crystal, case, theory, remark, "In 1s binding energy shift in the initial-state approximation, relative to the In mean in the pristine film [eV]", initial-state indium 1s core-electron binding energy minus that of the same atom without the defect [eV]
non-crystalline In–Ga–Zn oxide with [In]:[Ga]:[Zn] = 2:1:2, "In atom (with a share of the trapped electrons; neighbours O at 2.16, 2.19 and 2.21 Å; nearest metal Zn at 2.59 Å; 1.94 Å from the defect) at an O vacancy with one H 3.5 Å away (charge -1; as H on metal; the missing O was bonded to 1 In, 1 Ga and 1 Zn; the metals nearest to the vacant site are Zn at 1.7 Å, In at 1.9 Å, In at 2.4 Å, Zn at 3.3 Å and In at 3.4 Å)", r2SCAN meta-GGA, "not checked against measurements; a learned potential made the glass; it may ionize in a larger cell; metals trap two of the electrons, and in HSE06 such forms are almost never as stable as charge +1; without the cell's charged background, about 0.2 eV higher per unit of positive charge; with the core hole its sign may differ", 0.15, -0.35
non-crystalline In–Ga–Zn oxide with [In]:[Ga]:[Zn] = 3:1:1, "In atom (bonded to 5 O; 3.54 Å from the defect) at an O vacancy (charge +2; the missing O was bonded to 3 In; nearest metals In at 2.2 Å, In at 2.5 Å, In at 3.1 Å, Ga at 3.5 Å and In at 3.5 Å)", r2SCAN meta-GGA, "not checked against measurements; a learned potential made the glass; without the cell's charged background, about 0.2 eV higher per unit of positive charge; with the core hole its sign may differ", 0.01, 0.09
amorphous In-Ga oxide (In:Ga = 2:1), "In atom (bonded to 5 O; 3.86 Å from the defect) at an O vacancy (charge 0; the missing O was bonded to 4 In; nearest metals In at 1.8 Å, In at 2.1 Å, In at 2.3 Å, In at 2.7 Å and Ga at 3.7 Å)", r2SCAN meta-GGA, not checked against measurements; a learned potential made the glass; with the core hole its sign may differ, -0.06, -0.17
non-crystalline In–Ga–Zn oxide with [In]:[Ga]:[Zn] = 10:1:1, "In atom (bonded to 5 O; 3.96 Å from the defect) at an O vacancy holding one H (charge +1; as H on metal; the missing O was bonded to 3 In and 1 Ga; nearest metals Ga at 1.9 Å, In at 2.3 Å, In at 2.5 Å, In at 2.8 Å and In at 3.5 Å)", r2SCAN meta-GGA, "not checked against measurements; a learned potential made the glass; without the cell's charged background, about 0.2 eV higher per unit of positive charge; with the core hole its sign may differ", 0.31, -0.04